Relaxed structures from a DFT study of a Si vacancy near the interface of SiO2 on Si0.75Ge0.25(001) strained to Si

They can include metastable forms and reference structures, such as a clean host or a free molecule. Learned potentials proposed many of the starting structures, and made any amorphous part.

A periodic cell (Ge20H6O69Si112, charge -2), relaxed in r2SCAN:
207
Lattice="10.8886 0 0 0 10.8886 0 0.5327 0.1803 30.2467" pbc="T T T"
O 2.786 8.234 0.16
O 8.3 2.745 0.26
Si 1.63 7.139 0.627
Si 4.385 4.152 0.68
Si 3.91 9.351 0.657
Si 1.261 1.332 0.751
Si 7.23 1.599 0.798
Si 7.42 7.432 0.808
Si 9.123 9.158 0.8
Si 9.406 3.821 0.864
Si 2.78 5.455 1.883
Si 2.805 0.077 1.995
Si 8.294 5.57 2
Si 0.073 8.24 2.004
Si 5.537 8.244 1.995
Si 5.665 2.803 2.088
Si 8.273 0.022 2.153
Si 10.896 2.656 2.213
Si 4.14 6.821 3.324
Si 4.19 1.441 3.356
Si 1.46 4.121 3.368
Si 6.973 4.196 3.434
Si 9.675 6.845 3.418
Si 1.446 9.6 3.376
Si 6.831 9.59 3.443
Si 9.577 1.367 3.593
Si 2.846 2.801 4.741
Si 2.781 8.204 4.743
Ge 5.486 0.062 4.817
Ge 0.099 5.461 4.836
Ge 5.495 5.482 4.772
Si 8.271 8.225 4.753
Si 8.293 2.871 4.878
Ge 0.106 10.879 4.864
Ge 1.485 1.458 6.192
Ge 6.897 1.469 6.196
Si 4.141 4.127 6.193
Ge 6.918 6.85 6.174
Si 4.121 9.543 6.16
Si 9.608 9.53 6.21
Si 9.596 4.221 6.338
Ge 1.392 6.911 6.285
Si 5.532 8.23 7.521
Si 2.825 10.91 7.548
Si 8.265 10.917 7.531
Si 5.527 2.803 7.572
Si 10.976 2.795 7.601
Si 2.814 5.493 7.586
Si 8.303 5.692 7.761
Si 10.769 8.194 7.754
Si 7.138 9.326 8.835
Si 4.223 1.359 8.874
Si 9.637 1.366 8.923
Si 6.954 4.122 8.898
Si 4.221 6.84 8.919
Si 1.464 9.531 8.879
Si 1.426 4.167 8.955
Si 9.008 7.54 9.497
Ge 5.646 10.787 10.194
Si 2.88 2.751 10.263
Si 8.313 2.758 10.284
Ge 5.604 5.455 10.318
Ge 10.8 5.616 10.256
Si 2.842 8.19 10.266
Ge 10.998 10.842 10.311
Si 9.616 9.197 11.382
Ge 7.242 6.866 11.461
Si 4.238 9.511 11.637
Ge 1.577 1.34 11.661
Ge 6.949 1.334 11.653
Si 4.262 4.031 11.672
Si 9.71 4.049 11.696
Ge 1.544 6.723 11.665
Si 8.311 10.647 12.811
Si 5.687 8.139 12.859
Si 11.08 2.668 13.026
Si 8.342 5.396 13.045
Si 10.977 8.076 12.957
Si 5.583 2.713 13.112
Si 2.962 5.375 13.053
Si 2.921 10.855 13.09
Si 9.654 1.154 14.136
Si 4.363 6.838 14.288
Si 1.471 9.383 14.27
Si 6.937 9.461 14.331
Si 1.59 4.012 14.392
Si 7.022 4.072 14.45
Si 9.68 6.755 14.439
Si 4.225 1.376 14.525
Si 10.944 10.686 15.545
Si 8.422 2.548 15.586
Si 2.872 8.094 15.627
Ge 11.116 5.381 15.782
Ge 5.815 5.677 15.802
Si 8.307 8.17 15.753
Ge 5.648 10.859 15.827
Si 3.061 2.926 15.923
O 1.084 0.834 16.297
Si 10.089 3.561 16.892
Si 4.243 4.566 17.05
Si 4.014 9.56 17.018
Si 9.448 9.704 17.045
Si 7.353 1.116 17.088
Si 1.855 6.535 17.076
Si 0.828 1.979 17.407
O 2.344 2.576 17.428
Ge 6.973 7.14 17.466
O 3.061 5.564 17.632
O 8.417 10.865 17.628
H 3.092 10.496 17.724
H 9.587 3.896 18.24
O 5.051 3.959 18.34
O 6.856 1.994 18.387
O 1.151 7.19 18.406
O 10.016 8.926 18.391
Si 5.372 8.533 18.566
O 0.336 1.221 18.762
Si 6.364 3.376 19.065
Si 10.672 7.639 19.127
O 7.583 4.451 19.167
O 9.638 6.376 19.19
Si 8.044 6.012 19.355
O 5.953 9.828 19.438
O 4.76 7.525 19.736
Si 10.937 1.235 20.337
O 5.892 3.056 20.572
O 11.074 8.117 20.631
O 9.348 1.183 20.718
O 0.692 2.588 20.92
Si 5.649 10.394 20.923
O 4.646 0.771 21.003
O 7.783 6.327 20.958
O 0.707 10.766 20.956
O 3.289 2.983 21.208
Si 4.576 7.663 21.337
Si 4.741 2.332 21.427
O 1.606 4.96 21.645
Si 10.935 9.419 21.573
O 7.041 10.901 21.555
O 3.053 7.266 21.718
Si 8.602 0.241 21.816
Si 1.817 3.34 21.786
O 4.949 9.188 21.764
O 9.35 9.693 21.814
O 5.533 6.663 22.166
Si 7.035 6.118 22.38
Si 2.342 6.079 22.553
O 6.999 4.561 22.856
O 5.222 2.531 22.968
O 0.76 9.157 22.994
O 8.753 0.924 23.269
O 1.595 2.809 23.296
O 3.483 5.261 23.36
O 7.701 6.977 23.59
O 1.344 6.702 23.657
Si 6.211 3.504 23.807
H 2.028 3.245 24.038
Si 0.654 8.067 24.175
O 10.014 7.736 24.499
O 7.226 2.565 24.643
Si 8.106 1.21 24.713
O 5.344 4.348 24.887
Si 3.935 5.129 24.895
Si 8.563 7.23 24.937
O 7.19 10.82 25.157
O 1.351 8.639 25.499
O 2.751 4.24 25.568
O 4.078 6.587 25.562
O 9.338 1.463 25.729
O 8.685 5.828 25.755
O 7.941 8.387 25.898
O 5.426 8.862 25.97
H 2.803 10.614 26.11
Si 6.876 9.584 26.17
O 0.753 2.733 26.403
Si 4.539 7.683 26.667
Si 2.115 9.448 26.675
Si 10.149 2.262 26.873
Si 2.031 3.606 26.873
O 9.331 3.629 27.207
Si 8.953 5.211 27.233
O 3.223 8.404 27.28
O 3.113 2.652 27.594
O 5.279 4.191 27.669
O 6.918 10.222 27.662
O 1.623 4.821 27.843
O 5.398 6.868 27.779
O 1.05 9.961 27.78
O 10.179 6.054 27.902
O 5.364 1.483 27.997
O 10.333 1.209 28.091
O 7.594 5.389 28.082
Si 4.562 2.858 28.284
Si 6.011 5.479 28.364
Si 6.145 0.264 28.752
Si 0.559 5.572 28.808
Si 11.011 10.801 28.819
O 1.348 6.782 29.525
O 9.902 9.805 29.455
O 5.089 10.217 29.545
H 7.678 7.39 29.611
O 7.214 0.965 29.726
O 10.866 4.498 29.85
O 4.41 3.165 29.861
H 2.322 2.491 30.042
O 5.744 5.404 29.961
O 0.99 0.41 30.074

A periodic cell (Ge20H6O69Si112, charge -2), relaxed in r2SCAN:
207
Lattice="10.8886 0 0 0 10.8886 0 0.5327 0.1803 30.2467" pbc="T T T"
O 2.859 8.168 0.161
O 8.364 2.678 0.265
Si 1.702 7.075 0.631
Si 4.463 4.093 0.675
Si 3.981 9.286 0.66
Si 1.337 1.261 0.755
Si 7.291 1.535 0.8
Si 7.515 7.344 0.81
Si 9.205 9.082 0.799
Si 9.475 3.75 0.867
Si 2.861 5.388 1.872
Si 8.367 5.478 2.026
Si 0.165 8.178 2.021
Si 5.631 8.173 1.973
Si 2.88 10.891 2.01
Si 5.731 2.734 2.096
Si 8.333 10.822 2.135
Si 0.079 2.579 2.206
Si 1.547 4.038 3.342
Si 4.254 6.743 3.293
Si 4.272 1.36 3.379
Si 9.747 6.782 3.412
Si 1.561 9.515 3.41
Si 7.052 4.08 3.47
Si 6.896 9.52 3.451
Si 9.659 1.249 3.559
Si 2.921 2.727 4.742
Si 2.985 8.149 4.743
Ge 0.19 5.383 4.784
Ge 5.573 5.403 4.772
Si 8.341 8.157 4.753
Si 8.344 2.661 4.881
Ge 0.19 10.801 4.862
Ge 5.565 10.866 4.864
Ge 1.601 6.796 6.15
Ge 1.588 1.358 6.193
Si 4.242 4.026 6.194
Si 9.713 4.024 6.2
Ge 6.959 6.808 6.171
Si 9.675 9.47 6.205
Ge 7.008 1.258 6.337
Si 4.317 9.43 6.294
Si 8.342 5.413 7.513
Si 0.15 8.118 7.517
Si 0.169 2.705 7.576
Si 5.596 2.696 7.595
Si 2.922 5.426 7.565
Si 2.918 10.831 7.576
Si 5.811 8.193 7.757
Si 8.352 10.652 7.76
Si 9.44 7.017 8.823
Si 4.282 1.292 8.937
Si 9.662 1.356 8.91
Si 1.494 4.112 8.898
Si 6.961 4.095 8.908
Si 4.253 6.835 8.908
Si 1.477 9.509 8.892
Si 7.717 8.875 9.481
Ge 10.878 5.532 10.202
Si 2.897 2.736 10.265
Si 8.292 2.735 10.283
Ge 5.596 5.469 10.318
Si 2.87 8.214 10.264
Ge 5.744 10.71 10.252
Ge 10.981 10.858 10.312
Si 9.332 9.486 11.388
Ge 7.03 7.088 11.457
Ge 1.443 6.85 11.623
Ge 1.506 1.409 11.659
Ge 6.824 1.443 11.694
Si 4.19 4.109 11.673
Si 9.603 4.133 11.656
Si 4.159 9.623 11.668
Si 10.775 8.185 12.843
Si 5.525 8.239 12.94
Si 8.198 10.86 12.937
Si 10.995 2.777 12.996
Si 2.851 5.479 13.018
Si 8.241 5.553 12.961
Si 5.481 2.827 13.15
Si 2.812 10.94 13.109
Si 9.569 1.333 14.201
Si 1.304 9.47 14.21
Si 4.216 6.931 14.322
Si 1.514 4.096 14.362
Si 6.934 4.216 14.416
Si 9.581 6.852 14.401
Si 6.829 9.561 14.37
Si 4.132 1.45 14.543
Si 10.844 10.796 15.54
Si 8.31 2.703 15.624
Si 2.717 8.205 15.612
Ge 11.028 5.461 15.738
Ge 5.714 5.776 15.796
Si 8.223 8.259 15.751
Si 2.975 3.014 15.913
Ge 5.532 10.936 15.87
O 1.031 0.885 16.312
Si 10.015 3.658 16.905
Si 4.157 4.649 17.042
Si 1.756 6.618 17.044
Si 3.891 9.626 17.044
Si 9.357 9.8 17.042
Si 7.246 1.207 17.091
Si 0.749 2.051 17.398
O 2.252 2.677 17.418
Ge 6.888 7.219 17.451
O 2.971 5.658 17.601
O 8.322 10.96 17.618
H 2.987 10.548 17.79
O 4.948 4.038 18.343
H 9.597 4.023 18.274
O 6.748 2.062 18.404
O 1.052 7.259 18.376
O 9.938 9.023 18.385
Si 5.287 8.582 18.565
O 11.149 1.303 18.757
Si 6.263 3.454 19.064
O 7.492 4.519 19.134
Si 10.584 7.718 19.103
O 9.544 6.462 19.153
Si 7.958 6.078 19.334
O 5.876 9.879 19.429
O 4.738 7.553 19.751
Si 10.879 1.282 20.335
O 5.805 3.143 20.577
O 11.014 8.165 20.607
O 9.293 1.216 20.72
O 0.629 2.628 20.936
O 7.733 6.36 20.948
Si 5.605 10.43 20.925
O 0.66 10.81 20.933
O 4.616 0.815 21.01
O 3.228 2.99 21.257
Si 4.696 2.372 21.445
Si 4.558 7.69 21.353
O 1.571 4.989 21.65
Si 10.903 9.46 21.559
O 7.005 10.914 21.553
O 3.038 7.28 21.728
Si 8.562 0.268 21.821
Si 1.755 3.368 21.81
O 4.912 9.223 21.771
O 9.322 9.727 21.829
O 5.52 6.705 22.2
Si 7.02 6.136 22.385
Si 2.324 6.094 22.558
O 6.989 4.574 22.85
O 5.211 2.55 22.977
O 0.763 9.184 22.959
O 8.719 0.949 23.274
O 1.505 2.857 23.322
O 3.459 5.263 23.362
O 7.727 6.969 23.589
O 1.332 6.725 23.661
Si 6.209 3.517 23.811
H 1.973 3.266 24.057
Si 0.665 8.109 24.156
O 10.023 7.801 24.495
Si 8.091 1.215 24.729
O 7.21 2.573 24.66
O 5.349 4.374 24.884
Si 3.926 5.125 24.893
Si 8.595 7.232 24.93
O 7.186 10.814 25.169
O 1.395 8.686 25.458
O 2.767 4.203 25.564
O 4.059 6.579 25.57
O 9.333 1.458 25.736
O 8.771 5.831 25.739
O 7.946 8.365 25.899
O 5.436 8.84 25.986
H 2.869 10.62 26.13
Si 6.887 9.563 26.173
O 0.78 2.684 26.416
Si 4.542 7.662 26.677
Si 2.152 9.457 26.662
Si 10.166 2.237 26.881
Si 2.057 3.566 26.875
O 9.37 3.619 27.208
Si 8.997 5.204 27.222
O 3.229 8.392 27.285
O 3.146 2.622 27.598
O 5.317 4.15 27.658
O 6.956 10.184 27.669
O 1.649 4.789 27.833
O 5.392 6.83 27.785
O 1.068 9.96 27.75
O 10.212 6.033 27.929
O 5.398 1.437 27.983
O 7.617 5.388 28.03
O 10.337 1.18 28.1
Si 4.604 2.816 28.274
Si 6.04 5.445 28.348
Si 6.181 0.228 28.752
Si 0.599 5.532 28.816
Si 11.042 10.776 28.814
O 1.402 6.731 29.537
O 9.962 9.754 29.459
O 5.131 10.178 29.548
H 7.779 7.294 29.614
O 7.252 0.932 29.721
O 4.481 3.11 29.857
O 10.92 4.444 29.851
O 5.814 5.347 29.95
O 1.046 0.375 30.055
H 2.423 2.424 30.066

A periodic cell (Ge20H6O69Si112, charge -1, net moment 1 μB), relaxed in r2SCAN:
207
Lattice="10.8886 0 0 0 10.8886 0 0.5327 0.1803 30.2467" pbc="T T T"
O 2.819 8.205 0.148
O 8.331 2.716 0.245
Si 4.41 4.124 0.644
Si 1.66 7.111 0.598
Si 3.942 9.326 0.631
Si 1.289 1.293 0.714
Si 7.255 1.572 0.767
Si 9.444 3.79 0.837
Si 7.458 7.39 0.769
Si 9.15 9.115 0.757
Si 2.814 5.423 1.847
Si 5.583 8.213 1.949
Si 2.836 0.05 1.969
Si 8.326 5.533 1.973
Si 0.104 8.211 1.973
Si 5.688 2.775 2.057
Si 8.296 10.862 2.104
Si 0.05 2.622 2.177
Si 4.218 1.413 3.332
Si 1.506 4.078 3.325
Si 4.2 6.784 3.261
Si 1.484 9.565 3.343
Si 7.004 4.155 3.4
Si 9.709 6.811 3.384
Si 6.853 9.563 3.417
Si 9.618 1.298 3.523
Si 2.879 2.768 4.726
Ge 5.524 5.443 4.734
Si 2.874 8.181 4.667
Si 8.3 8.194 4.714
Ge 5.509 0.037 4.805
Si 8.316 2.771 4.796
Ge 0.151 5.416 4.777
Ge 0.144 10.845 4.829
Ge 6.931 6.83 6.123
Ge 1.526 1.406 6.173
Ge 6.928 1.427 6.194
Si 4.192 4.086 6.173
Si 9.673 4.07 6.203
Ge 1.543 6.839 6.153
Si 4.157 9.513 6.157
Si 9.633 9.503 6.165
Si 8.301 5.465 7.531
Si 5.574 8.2 7.532
Si 10.977 8.165 7.539
Si 8.304 10.876 7.541
Si 11.009 2.723 7.593
Si 5.558 2.779 7.582
Si 2.888 5.464 7.575
Si 2.836 10.868 7.565
Si 9.638 1.338 8.945
Si 4.223 1.353 8.882
Si 1.485 4.113 8.907
Si 6.957 4.126 8.929
Si 4.25 6.843 8.939
Si 9.455 6.998 8.88
Si 7.113 9.362 8.87
Si 1.443 9.514 8.916
Si 2.893 2.748 10.304
Si 8.3 2.747 10.295
Ge 10.886 5.523 10.258
Si 2.852 8.202 10.278
Ge 5.637 10.801 10.253
Ge 5.726 5.59 10.367
Ge 10.86 10.725 10.368
Ge 1.492 1.325 11.647
Ge 7.308 7.143 11.626
Si 9.325 9.19 11.598
Ge 6.906 1.387 11.704
Si 4.281 4.126 11.667
Si 9.637 4.091 11.707
Ge 1.49 6.803 11.675
Si 4.197 9.547 11.684
Si 11.039 2.716 13.021
Si 2.917 5.431 13.05
Si 10.886 8.102 13.004
Si 5.609 8.213 12.985
Si 8.226 10.764 12.98
Si 5.539 2.784 13.144
Si 8.314 5.474 13.092
Si 2.859 10.9 13.111
Si 9.61 1.267 14.217
Si 4.282 6.889 14.349
Si 1.407 9.422 14.287
Si 1.558 4.051 14.387
Si 4.179 1.421 14.542
Si 6.986 4.137 14.482
Si 9.657 6.775 14.52
Si 6.855 9.536 14.452
Si 10.899 10.745 15.568
Si 8.372 2.633 15.671
Si 2.8 8.149 15.677
Ge 11.103 5.391 15.824
Ge 5.768 5.729 15.83
Si 8.269 8.213 15.802
Si 3.024 2.974 15.929
Ge 5.561 10.93 15.92
O 1.077 0.867 16.304
Si 10.07 3.594 16.964
Si 7.303 1.162 17.145
Si 4.212 4.599 17.074
Si 1.824 6.565 17.115
Si 3.935 9.606 17.088
Si 9.416 9.752 17.082
Si 0.811 1.997 17.431
O 2.315 2.623 17.433
Ge 6.928 7.18 17.492
O 3.041 5.606 17.66
O 8.371 10.902 17.651
H 3.001 10.505 17.823
O 5.019 3.968 18.346
H 9.631 3.953 18.327
O 1.113 7.213 18.436
O 10.006 8.979 18.415
O 6.829 2.016 18.46
Si 5.329 8.563 18.597
O 0.332 1.212 18.769
Si 6.327 3.412 19.102
O 7.548 4.487 19.163
O 9.592 6.426 19.187
Si 10.638 7.678 19.154
Si 8.006 6.045 19.368
O 5.926 9.856 19.453
O 4.748 7.54 19.761
Si 10.924 1.243 20.347
O 5.849 3.121 20.608
O 9.332 1.184 20.712
O 11.045 8.14 20.657
O 0.664 2.612 20.905
Si 5.636 10.417 20.946
O 4.646 0.801 21.018
O 7.752 6.35 20.966
O 0.701 10.786 20.979
O 3.257 2.984 21.239
Si 4.562 7.681 21.365
Si 4.717 2.358 21.459
O 1.588 4.978 21.632
Si 10.931 9.442 21.605
O 7.036 10.903 21.569
O 3.038 7.283 21.732
Si 8.593 0.26 21.83
Si 1.78 3.358 21.79
O 4.932 9.21 21.782
O 9.35 9.717 21.86
O 5.519 6.682 22.196
Si 7.02 6.128 22.396
Si 2.329 6.084 22.551
O 6.998 4.568 22.862
O 5.209 2.546 22.996
O 0.779 9.167 23.01
O 8.74 0.974 23.267
O 1.526 2.84 23.299
O 3.473 5.257 23.346
O 7.703 6.982 23.597
O 1.336 6.696 23.665
Si 6.21 3.518 23.823
H 1.988 3.25 24.037
Si 0.662 8.068 24.182
O 10.017 7.753 24.496
Si 8.096 1.22 24.719
O 7.213 2.576 24.671
O 5.35 4.383 24.891
Si 3.926 5.134 24.881
Si 8.576 7.23 24.935
O 7.191 10.815 25.142
O 2.758 4.219 25.547
O 1.364 8.622 25.51
O 4.047 6.592 25.555
O 9.328 1.451 25.741
O 8.713 5.824 25.744
O 7.951 8.378 25.903
O 5.436 8.85 25.95
Si 6.883 9.574 26.149
H 2.822 10.61 26.084
O 0.76 2.709 26.388
Si 4.543 7.679 26.652
Si 2.139 9.448 26.663
Si 2.037 3.586 26.848
Si 10.157 2.25 26.868
O 9.353 3.623 27.209
Si 8.968 5.203 27.22
O 3.247 8.416 27.287
O 3.117 2.635 27.578
O 6.931 10.205 27.646
O 5.287 4.172 27.65
O 1.631 4.807 27.814
O 5.405 6.852 27.757
O 1.081 9.969 27.773
O 10.185 6.047 27.909
O 5.372 1.465 27.969
O 10.348 1.204 28.096
O 7.603 5.375 28.06
Si 4.57 2.839 28.255
Si 6.021 5.463 28.333
Si 6.157 0.251 28.722
Si 0.578 5.555 28.784
Si 11.022 10.786 28.802
O 9.916 9.77 29.419
O 1.376 6.761 29.504
O 5.107 10.207 29.529
H 7.71 7.341 29.577
O 7.226 0.955 29.698
O 4.426 3.136 29.839
O 10.906 4.477 29.838
O 5.763 5.383 29.936
H 2.346 2.428 29.981
O 0.977 0.366 30.091

A periodic cell (Ge20H6O69Si112, charge +1, net moment 1 μB), relaxed in r2SCAN:
207
Lattice="10.8886 0 0 0 10.8886 0 0.5327 0.1803 30.2467" pbc="T T T"
O 2.827 8.171 0.168
O 8.341 2.68 0.262
Si 4.41 4.099 0.634
Si 1.668 7.076 0.602
Si 3.946 9.296 0.636
Si 1.283 1.254 0.722
Si 9.146 9.083 0.746
Si 7.258 1.54 0.766
Si 9.46 3.745 0.846
Si 7.455 7.354 0.763
Si 2.822 5.393 1.86
Si 2.829 0.011 1.98
Si 8.335 5.501 1.964
Si 0.1 8.181 1.965
Si 5.587 8.18 1.959
Si 5.689 2.75 2.05
Si 8.296 10.823 2.109
Si 0.052 2.566 2.211
Si 4.22 1.384 3.318
Si 1.504 4.051 3.326
Si 4.202 6.755 3.281
Si 7.013 4.129 3.389
Si 9.708 6.785 3.375
Si 1.469 9.524 3.351
Si 6.861 9.526 3.422
Si 9.611 1.232 3.554
Si 2.882 2.738 4.708
Ge 5.558 5.423 4.745
Si 2.856 8.153 4.679
Si 8.312 8.158 4.726
Si 8.313 2.744 4.789
Ge 0.141 5.397 4.769
Ge 5.511 10.894 4.785
Ge 0.132 10.757 4.884
Ge 1.523 1.373 6.145
Si 4.204 4.063 6.138
Si 4.156 9.487 6.136
Ge 6.929 1.397 6.167
Si 9.665 4.063 6.192
Ge 1.495 6.817 6.181
Ge 6.973 6.817 6.169
Si 9.606 9.4 6.261
Si 0.133 2.715 7.542
Si 5.549 2.747 7.537
Si 2.893 5.438 7.523
Si 5.549 8.179 7.517
Si 2.844 10.854 7.524
Si 8.306 10.888 7.537
Si 8.313 5.407 7.566
Si 10.977 8.082 7.689
Si 4.176 1.382 8.84
Si 1.493 4.105 8.843
Si 9.647 1.372 8.91
Si 6.947 4.07 8.89
Si 4.21 6.829 8.903
Si 1.485 9.508 8.902
Si 6.944 9.515 8.853
Ge 10.918 5.584 10.079
Si 8.348 8.165 10.19
Si 2.873 2.764 10.268
Si 8.309 2.755 10.274
Ge 5.582 5.438 10.271
Si 2.873 8.209 10.275
Ge 5.541 10.922 10.268
Ge 11.017 10.88 10.287
Si 9.661 4.155 11.598
Ge 1.483 6.805 11.611
Ge 7.017 6.824 11.644
Si 9.633 9.475 11.619
Ge 1.544 1.39 11.667
Ge 6.907 1.428 11.689
Si 4.226 4.08 11.675
Si 4.186 9.578 11.668
Si 11.054 2.789 12.979
Si 2.901 5.441 13.029
Si 10.955 8.115 12.999
Si 5.59 8.255 12.967
Si 8.236 10.833 12.965
Si 5.542 2.794 13.149
Si 8.353 5.443 13.075
Si 2.873 10.921 13.121
Si 9.627 1.337 14.192
Si 4.282 6.895 14.329
Si 1.438 9.448 14.298
Si 1.562 4.077 14.385
Si 6.907 9.533 14.414
Si 4.196 1.427 14.546
Si 6.988 4.148 14.48
Si 9.659 6.811 14.483
Si 10.907 10.788 15.543
Si 8.388 2.665 15.671
Si 2.828 8.171 15.674
Ge 11.1 5.423 15.803
Ge 5.779 5.754 15.815
Si 8.281 8.218 15.798
Si 3.03 2.982 15.931
Ge 5.593 10.923 15.888
O 1.079 0.906 16.282
Si 10.085 3.629 16.963
Si 7.314 1.177 17.129
Si 4.223 4.611 17.064
Si 1.831 6.586 17.101
Si 3.97 9.618 17.081
Si 9.432 9.773 17.065
Si 0.815 2.015 17.438
O 2.322 2.64 17.426
Ge 6.943 7.19 17.494
O 3.044 5.618 17.623
O 8.384 10.919 17.62
H 3.031 10.557 17.756
O 5.04 3.994 18.324
H 9.638 4 18.317
O 6.822 2.031 18.424
O 1.123 7.232 18.412
O 10.034 8.995 18.376
Si 5.346 8.579 18.613
O 11.201 1.218 18.75
Si 6.337 3.424 19.097
O 7.565 4.492 19.13
Si 10.653 7.7 19.147
O 9.6 6.452 19.16
Si 8.027 6.042 19.379
O 5.944 9.877 19.439
O 4.772 7.545 19.755
Si 10.931 1.262 20.346
O 5.86 3.129 20.592
O 11.063 8.166 20.635
O 9.343 1.211 20.718
O 0.69 2.638 20.855
Si 5.648 10.436 20.943
O 4.652 0.815 20.992
O 7.771 6.336 20.965
O 0.713 10.804 20.963
O 3.273 3.007 21.214
Si 4.582 7.687 21.369
Si 4.723 2.368 21.451
O 1.6 4.996 21.62
Si 10.943 9.462 21.6
O 7.047 10.928 21.553
O 3.059 7.286 21.723
Si 8.604 0.274 21.832
Si 1.794 3.376 21.769
O 4.95 9.22 21.765
O 9.358 9.729 21.83
O 5.548 6.694 22.191
Si 7.04 6.12 22.408
Si 2.343 6.093 22.551
O 7.002 4.56 22.86
O 5.217 2.545 22.983
O 0.783 9.179 23.001
O 8.75 0.961 23.279
O 1.526 2.833 23.264
O 3.481 5.258 23.345
O 7.738 6.966 23.6
O 1.352 6.714 23.658
Si 6.215 3.509 23.825
H 1.979 3.227 24.016
Si 0.677 8.084 24.182
O 10.036 7.764 24.51
Si 8.091 1.203 24.727
O 7.213 2.562 24.67
O 5.353 4.372 24.892
Si 3.925 5.117 24.883
Si 8.6 7.223 24.946
O 7.182 10.799 25.143
O 2.76 4.188 25.539
O 1.39 8.648 25.499
O 4.036 6.567 25.573
O 9.314 1.426 25.761
O 8.746 5.82 25.762
O 7.955 8.363 25.908
O 5.435 8.823 25.95
Si 6.88 9.553 26.146
H 2.843 10.623 26.129
O 0.758 2.677 26.379
Si 4.538 7.66 26.658
Si 2.155 9.449 26.674
Si 2.033 3.557 26.836
Si 10.156 2.229 26.872
O 9.363 3.606 27.226
Si 8.97 5.184 27.234
O 3.249 8.405 27.301
O 3.106 2.61 27.586
O 6.922 10.18 27.65
O 5.275 4.151 27.659
O 1.618 4.777 27.804
O 5.397 6.836 27.771
O 1.086 9.947 27.79
O 5.369 1.444 27.988
O 10.169 6.016 27.972
O 10.353 1.191 28.112
O 7.595 5.35 28.061
Si 4.559 2.816 28.255
Si 6.013 5.444 28.329
Si 6.156 0.226 28.722
Si 0.584 5.511 28.797
Si 11.019 10.765 28.802
O 9.908 9.748 29.422
O 1.391 6.712 29.523
H 7.693 7.305 29.577
O 5.111 10.188 29.551
O 7.229 0.918 29.711
O 4.411 3.112 29.847
O 10.953 4.427 29.876
O 5.761 5.362 29.941
H 2.348 2.396 30.004
O 0.956 0.332 30.117
